First-principles data

With B2GP-PLYP-D3(BJ)//ωB97X-D3(BJ), we obtain for the gas-phase dissociative ionization e⁻ + CF3COMe → CF3CO + CH3⁺ + 2 e⁻ (parent molecule: 1,1,1-trifluoroacetone) (remark: this method's mean absolute error is over its lab check's limit) a thermochemical threshold energy at 0 K of 13.48 eV. Calculations on the gas-phase dissociative electron attachment e⁻ + GeMe3Br → GeMe2Br⁻ + CH3 with B2GP-PLYP-D3(BJ)//ωB97X-D3(BJ) (remark: not checked against measurements) yield a thermochemical threshold energy at 0 K of 1.27 eV. With CCSD(T)//ωB97X-D3(BJ), we obtain for the formation of the loosely bound complex InF2(CO)⁻ and a free F atom by DEA to InF3(CO) in the gas phase (remark: not checked against measurements) a thermochemical threshold energy at 0 K of 1.53 eV. Calculations on the gas-phase electron-impact dissociative ionization GeOBr2 + e⁻ → GeOBr⁺ (rearranged) + Br + 2e⁻ with ωB97M-V//ωB97X-D3(BJ) (remark: not checked against measurements; unsure, as CCSD(T) disagrees) yield a thermochemical threshold energy at 0 K of 11.32 eV. Calculations on the gas-phase dissociative electron attachment e⁻ + Bi(SiH3)3 → Bi(SiH3)2 + SiH3⁻ with r2SCAN-D4//ωB97X-D3(BJ) (remark: not checked against measurements) yield a thermochemical threshold energy at 0 K of 0.85 eV. Calculations on dissociative electron attachment to gas-phase As(NCO)3 producing As(NCO)2⁻ and NCO with PBE0-D3(BJ)//ωB97X-D3(BJ) (remark: not checked against measurements) yield a thermochemical threshold energy at 0 K of 1.38 eV. With PBE0-D3(BJ)//ωB97X-D3(BJ), we obtain for the gas-phase dissociative ionization e⁻ + ZnMe → Zn⁺ + CH3 + 2 e⁻ (remark: not checked against measurements) a thermochemical threshold energy at 0 K of 10.00 eV. With r2SCAN-D4//ωB97X-D3(BJ), we obtain for Cl⁻ production by DEA to gas-phase SbFCl2 with SbFCl as the neutral fragment (remark: not checked against measurements) a thermochemical threshold energy at 0 K of -0.05 eV. Calculations on the gas-phase dissociative electron attachment e⁻ + Zr(CH2tBu)Cl3 → Zr(CH2tBu)Cl2⁻ + Cl with r2SCAN-D4//ωB97X-D3(BJ) (remark: not checked against measurements; a ground state's spin is unsure) yield a thermochemical threshold energy at 0 K of 4.10 eV. Calculations on the gas-phase electron-impact dissociative ionization e + IrH(CO)4 → IrH(CO)3⁺ + CO + 2e with ωB97M-V//ωB97X-D3(BJ) (remark: not checked against measurements; far from the other functionals) yield a thermochemical threshold energy at 0 K of 9.46 eV. With ωB97M-V//ωB97X-D3(BJ), we obtain for the gas-phase dissociative electron attachment e⁻ + Zn(OH)(Me-amd) → Zn(OH) + Me-amd⁻ (Me-amd: N,N'-dimethylacetamidinato) (remark: not checked against measurements) a thermochemical threshold energy at 0 K of 1.95 eV. Calculations on electron-impact ion-pair formation from gas-phase NbF5(NH3) producing NbF5⁻ and NH3⁺ with B2GP-PLYP-D3(BJ)//ωB97X-D3(BJ) (remark: not checked against measurements) yield a thermochemical threshold energy at 0 K of 9.41 eV.